{"formula": "NiCu₂Sn₄", "sg": "C2/m", "xc": "BEEF-vdW", "remark": "doubtful: it includes the strain energy of another functional's geometry", "E_f [eV atom⁻¹]": -0.03}
{"formula": "Mn₂Rh₄NiPd", "sg": "Cmmm", "xc": "PBEsol", "magnetic moment per atom [μ_B/atom]": 0.74}
{"formula": "TiCo₂Zn₃", "sg": "Cmmm", "xc": "PBEsol", "ρ [g cm⁻³]": 8.000, "average nearest-neighbor distance ⟨dNN⟩ [Å]": 2.464, "unit cell dimension a [Å]": 3.983, "lattice parameter b [Å]": 9.221, "c-axis length [Å]": 4.091, "average of the 12 shortest interatomic distances from the Ti site [Å]": 2.654}
{"formula": "CsRbMnCl₄Br₂", "sg": "I4̄m2", "xc": "r2SCAN", "remark": "doubtful", "reciprocal of the direction-averaged inverse hole effective mass [m0]": 1.453}
{"formula": "VWFe₂Co₈", "sg": "P4̄m2", "xc": "MACE-MPA-0 (machine-learned potential)", "atomic volume [A^3/atom]": 11.8}
{"formula": "Ca₃Zn₂Ga", "sg": "P3̄m1", "xc": "r2SCAN", "E_f [eV atom⁻¹]": -0.32}
{"formula": "Co7Pt", "sg": "Fm-3m", "case": "+2% biaxial strain in the (001) plane", "xc": "PBEsol+SOC", "magnetic moment per atom [μ_B/atom]": 1.48}
{"formula": "MgPd₂Ag", "sg": "P4/mmm", "xc": "r2SCAN", "ΘD (elastic) [K]": 289.8}
{"formula": "Fe₂PtAlC", "sg": "P4/mmm", "case": "with the lattice vectors of Fe₂NiAlC", "xc": "PBEsol", "theoretical VBM–CBM gap [eV]": 0.00}
{"formula": "ZrTa₂NiSi₄", "sg": "Pmm2", "case": "under 3 GPa pressure", "xc": "r2SCAN", "remark": "doubtful", "electronic density of states near the Fermi level (within about 0.2 eV) [states/eV per atom]": 0.343}
{"formula": "TiScBr₆", "sg": "R3̄", "case": "with the lattice vectors of TiGaBr₆", "xc": "rVV10", "magnetic moment per atom [μ_B/atom]": 0.12}
{"formula": "silicon diselenide", "sg": "Ibam", "case": "under 4 GPa pressure", "xc": "DSH", "theoretical minimum direct band gap [eV]": 2.981, "median of the optical transition energies [eV]": 7.299}